First-principles data

Task: estimate the r2SCAN meta-GGA result for interstitial H (charge 0; as H on metal; nearest metals Zn at 1.7 Å, Ga at 2.2 Å, Zn at 2.8 Å, Ga at 2.8 Å and Ga at 3.0 Å) in InGaZnO4 in the amorphous state (remark: not checked against measurements; a learned potential made the glass; this form is never the stable one in HSE06).
Answer: standard deviation of the whole ESR pattern from In, Ga and H hyperfine splittings 15.2 mT, standard deviation of the whole ESR pattern from In, Ga and H hyperfine splittings (without the nucleus that adds most) 3.9 mT and participation ratio of the spin (as a share of a cell of about 170 atoms) 0.032